amorphous InGaZnO4, O atom (of those within 4 Å) whose 1s level changes most at an O vacancy (charge +2) by LAK ΔSCF on r²SCAN geometries (remark: not checked against measurements; a learned potential made the glass; some sites include a lasting rearrangement of the glass) → 1σ scatter in ΔEB(O 1s) over 71 sites 0.39 eV
In-Ga-Zn oxide (amorphous, 3:2:1 metal atomic ratio), O atom (of those within 4 Å) whose 1s level changes most at an O vacancy holding one H (charge +1) by HSE06 ΔSCF on r²SCAN geometries (remark: not checked against measurements; a learned potential made the glass; some sites include a lasting rearrangement of the glass) → 1σ scatter in ΔEB(O 1s) over 25 sites 0.57 eV